gas-phase dissociative ionization e⁻ + SiF3(StBu) → SiF2(StBu)⁺ + F + 2 e⁻; CCSD(T)//ωB97X-D3(BJ) (remark: not checked against measurements); thermochemical threshold E<sub>th</sub>(0 K): 14.08 eV
gas-phase dissociative ionization of WOCl<sub>4</sub>(py) forming the WCl<sub>4</sub>(py)⁺ fragment ion and neutral atomic O plus 2 e⁻, py: pyridine; PBE0-D3(BJ)//ωB97X-D3(BJ) (remark: not checked against measurements); thermochemical threshold E<sub>th</sub>(0 K): 12.86 eV
the gas-phase dissociative ionization e⁻ + PMe2(OiPr) → PMe2⁺ + OiPr + 2 e⁻; CCSD(T)//ωB97X-D3(BJ) (remark: not checked against measurements); thermochemical threshold E<sub>th</sub>(0 K): 11.69 eV
the gas-phase ion-pair formation e⁻ + Zr(OMe)3(OSiMe3) → Zr(OMe)2(OSiMe3)⁺ (rearranged) + OCH3⁻ + e⁻; ωB97M-V//ωB97X-D3(BJ) (remark: not checked against measurements); thermochemical threshold E<sub>th</sub>(0 K): 9.04 eV
gas-phase DEA pathway from GaCl<sub>2</sub>(NiPr<sub>2</sub>) to the fragment anion NiPr<sub>2</sub>⁻ and its neutral counterpart GaCl<sub>2</sub>; r2SCAN-D4//ωB97X-D3(BJ) (remark: not checked against measurements); thermochemical threshold E<sub>th</sub>(0 K): 2.22 eV
gas-phase DEA to Ti(iPr)Cl<sub>3</sub> giving TiCl<sub>3</sub>⁻ + the isopropyl radical; CCSD(T)//ωB97X-D3(BJ) (remark: not checked against measurements; a large triples correction); thermochemical threshold E<sub>th</sub>(0 K): 0.31 eV
ion-pair process e⁻ + MoF<sub>5</sub>(SH) → [MoF<sub>5</sub>]⁻ + [SH]⁺ + e⁻ (gas phase); CCSD(T)//ωB97X-D3(BJ) (remark: not checked against measurements; a large triples correction); thermochemical threshold E<sub>th</sub>(0 K): 8.31 eV
gas-phase dissociative ionization e⁻ + Fe(C6H6)(C4H6) → Fe(C6H6) + 1,3-C4H6⁺ + 2 e⁻, ligand: butadiene; r2SCAN-D4//ωB97X-D3(BJ) (remark: not checked against measurements; the double hybrid and the other functionals disagree); thermochemical threshold E<sub>th</sub>(0 K): 11.35 eV